First-principles data

## SnWSe4 (P2/m)
LDA results
density of states N(E) averaged over approximately EF ± 0.2 eV: 0.399 states/eV per atom

## Ru3Co2Ni (P-3m1)
vdW-DF-cx results
density of states N(E) averaged over approximately EF ± 0.2 eV: 1.398 states/eV per atom
degree of spin polarisation around EF: -6.62 %
highest spin moment of any atom: 1.044 Bohr magnetons

## Fe2AsBr (P-6m2), at a pressure of 10 GPa
PBEsol results
remark: doubtful
density of states N(E) averaged over approximately EF ± 0.2 eV: 0.880 states/eV per atom
degree of spin polarisation around EF: -50.41 %

## TiTa (Cmmm), +3% uniaxial strain along [100], other dimensions held
PBEsol results
density of states N(E) averaged over approximately EF ± 0.2 eV: 1.827 states/eV per atom
mean carrier speed at the Fermi energy: 3.482 10⁵ m/s
strain energy: 8.644 meV/atom
uniaxial stress (+ tensile, − compressive): 5.399 GPa